Crystal & Space group & Case & Theory & Remark & Electron effective mass [m0] & experiment \\
\hline
NaLiC2 & Imm2 & (010) plane strained biaxially by +1% & PBE+D4 & - & 1.16 & - \\
HfZr3Se8 & P-4m2 & - & r2SCAN & - & 0.51 & - \\
ScGaN2O8 & P-4 & - & PBEsol & - & 2.54 & - \\
ZrTiO4 & Pmn21 & -1% biaxial strain in the (001) plane & PBE & doubtful & 1.57 & - \\
nordenskiöldine (CaB2SnO6) & - & - & PBE & - & 0.70 & - \\
AlNbO4 & I-4m2 & - & PBE+U & doubtful & 0.54 & - \\
CdZnIn4O8 & F-43m & - & PBE+D3 & - & 0.18 & - \\
moganite (SiO2) & C2/c & under uniaxial strain of -1% in the [001] direction & mBJ & - & 0.57 & SiO2 (amorphous): electron mass = 0.5 m_e (film, tunnelling effective mass, thermally grown thin oxide, Fowler-Nordheim tunnelling) \\
P2Se3 & - & isolated sheet, +2% in-plane uniaxial strain perpendicular to the shortest lattice vector & PBEsol & - & 0.88 & - \\
InAlO3 & P63/mmc & - & PBE+D3(BJ) & - & 0.28 & - \\
WMoS2Se2 & P-6m2 & - & GFN1-xTB (tight binding) & doubtful: it relaxed to a cell whose proportions differ from the given one's by over 8% & 0.83 & - \\
WSeS & P-3m1 & - & PBE+D3(BJ) & doubtful & 0.44 & - \\